DFT results

Ba6PdPt2Ag (R3, rhombohedral) by DFT (r2SCAN) -> mean Bader charge on barium atoms 1.06 e, mean Bader charge on palladium atoms -1.58 e, mean Bader charge on platinum atoms -1.74 e, mean Bader charge on silver atoms -1.31 e
C14H12N2O3S (P-1, triclinic) by r2SCAN+rVV10 -> volume per atom 9 Å^3/atom
ScNiGa (C2/m) by DFT (r2SCAN) -> Re(ε) at 633 nm -2.8, ε2 at 633 nm 19
BaLa4In5 (P4/mmm, tetragonal) by DFT (r2SCAN) -> width of the hyperbolic frequency range 0.00 eV, mean interband ε″ (800–2500 nm) 35
CuSe2Br6 (P-1, triclinic) by r2SCAN+rVV10 -> magnetization M 0.0 Bohr magnetons per atom
Ba(ClO3)2 (Fdd2, orthorhombic) by DFT (r2SCAN) -> effective mass of electrons along the crystallographic a axis 1.9 m_0, electron m* (∥ c) 4.1 m_0, me*[010] 6.4 m_0
Tl2UGeSe4 (P2/m, monoclinic) by r2SCAN+rVV10 -> E_above_hull 27 meV per atom, atomization energy per atom 4.01 eV per atom, crystal density 7.64 g/cm³, heat of formation with spin-orbit effects included -0.774 eV per atom
Sb2OF8 (C2/m) by r2SCAN+rVV10 -> enthalpy of formation -2.2 eV per atom